DFT results

r²SCAN predicts that the (10-10) surface of YIr3Ga2 [P6/mmm] (ending in half a plane of Ir over Ga) has a workfunction of 4.64 eV. r²SCAN predicts that the (102) facet of kesterite Cu2BeSnSe4 (2 Se termination above Cu2BeSnSe) has a workfunction of 5.38 eV. r²SCAN gives the (210) facet of Zr4CN3 [Pm-3m] (Zr2CN termination above Zr2N2) a workfunction of 2.64 eV. r²SCAN gives the (001) facet of SrPdGe3 [I4mm] (a half-occupied layer of Sr termination above Pd) a workfunction of 2.01 eV.